DFT results

With HSEsol+SOC, we obtain for the (010) surface of CdGeN2 (Pna21) (10.3 Å film) a valence band maximum below the vacuum level of 6.4 eV.
With r2SCAN, we obtain for a gold atom occupying a gallium lattice site (Au_Ga) in Ti₂GaN MAX phase (1-in-8 replacement) a unit-cell edge length a of 3.004 angstrom, a lattice constant c of 13.29 angstrom, an average of the 12 shortest interatomic distances from the doping site of 2.904 angstrom and a change in cell volume per atom of 0.748 %.
Calculations on a neutral lanthanum-site vacancy (V_La) in Ir1 La2 Pd3 Sn4 (P4̄m2) (pure-element reservoirs, 30-atom supercell) with r2SCAN yield a defect formation energy of 4.2 eV.
Calculations on the (001) Sc3 Se1 Si1 surface (P2₁/m) (t_film = 15.1 Å) with PBEsol yield an electron work function of 3.2 eV.
With HSE06, we obtain for the (100) Co2 Ga5 Sr1 surface (Immm) (t_film = 7.9 Å) a DOS within ~0.2 eV of E_F of 0.521 states/eV per atom.
Calculations on a two-dimensional structure of P1 Si1 with HSE06 yield an electron affinity (EA) of 4.0 eV.
With r2SCAN, we obtain for a palladium atom occupying a platinum lattice site (Pd_Pt) (site 1 of 3) in Pt4 Yb3 (R3̄) (1-in-16 replacement) a unit-cell edge length a of 13.05 angstrom, a lattice constant c of 5.653 angstrom, an average of the 8 shortest interatomic distances from the doping site of 2.846 angstrom and a change in cell volume per atom of -0.160 %.
With PBEsol, we obtain for a (001) slab of Ba1 Ru1 Y3 (thickness ≈ 13 Å, indices referred to the ordered cell, La substituted for the outermost Ba) a DOS within ~0.2 eV of E_F of 1.195 states/eV per atom, a spin polarization near E_F of 21.57 % and a largest single-site spin moment (m_max) of 0.487 μB.